Simulation summary

electron-impact cracking of Ga(O)H gas to GaO⁺ + H + 2e⁻ | ωB97M-V//ωB97X-D3(BJ) (remark: not checked against measurements; unsure, as CCSD(T) disagrees) | thermochemical threshold energy at 0 K: 12.74 eV